Calculated properties

Task: estimate the PW91 result for FeB-type TiSi(100) (film thickness 16.3 Å).
Answer: electron work function 2.70 eV

Task: estimate the r2SCAN meta-GGA result for the (100) surface of Si2CGe (P-4m2) (15.6 Å film) (remark: doubtful).
Answer: electron work function 4.49 eV

Q: What does PW91 give for HfTiSi4(010) (Amm2) (film thickness 3.6 Å)?
A: The electron work function is 4.51 eV.

Q: What does r2SCAN meta-GGA give for a sheet of NbMoS4 (Cm) (2 layers)?
A: The electron work function is 6.23 eV.

Q: What does DFT (PBE) give for TiN(001) (film thickness 4.2 Å)?
A: The electron work function is 2.62 eV.
In the lab, TiN (Fm-3m) shows a work function of 4.6 eV.

Q: What does DFT (PBE) give for LaTiGe2(001) (Cmcm) (film thickness 8.3 Å)?
A: The electron work function is 3.25 eV.

Task: estimate the DFT (PBEsol) result for Ta2NbGe4Si2(001) (C222) (film thickness 6.7 Å).
Answer: electron work function 4.28 eV

Q: What does DFT (PBE) give for a (100) film of Zr2Zn (about 8 Å thick)?
A: The electron work function is 3.47 eV.

Q: What does DFT (PBEsol) give for Li9Al4(110) (P-1) (film thickness 13.0 Å)?
A: The electron work function is 3.71 eV.

Q: What does DFT (PBEsol) give for CoWP(001) (Pnma) (film thickness 6.7 Å)?
A: The electron work function is 4.33 eV.

Task: estimate the DFT-LDA result for the (11-20) surface of Si3C (R3m) (16.5 Å film).
Answer: electron work function 4.87 eV

Task: estimate the DFT (PBEsol) result for L10 MnGa(110) (P4/mmm) (film thickness 11.5 Å).
Answer: electron work function 4.47 eV

Q: What does DFT (PBE) give for the Cl_Se defect in a sheet of MoSSe (dopant: Cl, 8.33%) (remark: doubtful)?
A: The electron work function is 3.76 eV.

Q: What does DFT (PBEsol) give for Sc2In(10-10) (P63/mmc) (film thickness 12.9 Å)?
A: The electron work function is 3.79 eV.

Task: estimate the AM05 result for NbNiSi(101) (P42/mmc) (film thickness 13.2 Å).
Answer: electron work function 3.12 eV

Q: What does DFT (PBE) give for Ta3CN2(010) (Amm2) (film thickness 18.5 Å)?
A: The electron work function is 4.42 eV.